Computed values

Crystal; Case; Method; Result
Si; defect pair of aluminum on a lattice site and gallium on a lattice site (Al_Si–Ga_Si), charge -1, spin 1/2, about C3v symmetry, nucleus: Si with 4 Si at 2.35 to 2.36 Å, 7.85 Å from the atom with the most spin, mean of 3 alike; DFT-HSE06; "net spin within the atom's Voronoi cell 0.010 electrons; l = 0 projected spin population in the atom's PAW sphere 0.001 electrons; site-projected net spin of p character (PAW sphere) 0.004 electrons"
4H-SiC; defect pair of the carbon vacancy and the silicon vacancy (V_C–V_Si), 4H polytype, charge -1, spin 1/2, on the quasi-cubic site of C and the quasi-cubic site of Si, about Cs symmetry, nucleus: Si with 4 C at 1.81 to 1.91 Å, 3.67 Å from the atom with the most spin, mean of 2 alike; DFT-HSE06; "net spin within the atom's Voronoi cell 0.001 electrons; site-projected net spin of p character (PAW sphere) -0.002 electrons; d-orbital spin population in the atom's PAW sphere 0.002 electrons"